Compound	System	Theory	Average AIM (Bader) charge of Mg [e]	Average AIM (Bader) charge of Zr [e]	Average AIM (Bader) charge of O [e]
polar orthorhombic (Pca21) ZrO2 with Mg on 6.25% of the cation sites and compensating vacancies on 3.12% of the O sites	clamped to the polar phase's (111) plane at 0% biaxial strain, in its own lowest orientation, one quasi-random Zr30Mg2O62 cell	r2SCAN+rVV10	1.77	2.68	-1.35